elementary step CCH2CH2CH(O)CHC* + O* → CCH2CHCH(O)CHC* + OH* on Ru(0001) by r2SCAN+rVV10//rev-vdW-DF2 (remark: not checked against measurements) → ΔE_rxn (species adsorbed separately) 1.25 eV
surface reaction BH3_ads → BH2_ads + H_ads on Mo(110) with 8.9 × 10¹⁴ cm⁻² of preadsorbed Cl, surface cell area 1.12 nm² by RPBE//rev-vdW-DF2 (remark: not checked against measurements; the layer rearranges into a higher form than its reference, and a lower one may exist) → ΔE_rxn (species adsorbed separately) -0.14 eV